## Co2Cu2Al [No. 44], -1% uniaxial strain along [100]
EAM (force field) results
remark: doubtful: it relaxed to a cell whose proportions differ from the given one's by over 8%
E_strain: 0.398 meV/atom
uniaxial stress σ (positive in tension): -1.056 GPa